Simulation summary

[r2SCAN] fcc Ca(111) surface, Ca termination above Ca: workfunction = 3.06 eV [observed: Ca (Fm-3m): work function 2.9 eV (photoelectric, photocathode table)]
[r2SCAN] ScGeO (P4/nmm), (100) surface, ending in half a plane of ScGeO over ScGeO: workfunction = 3.78 eV
[r2SCAN] Pt3In7 (Im-3m), (110) surface, ending in half a plane of In over Pt: workfunction = 4.13 eV
[r2SCAN] NdCuGe2 (Cmcm), (010) surface, ending in Cu over 2 Ge: workfunction = 4.33 eV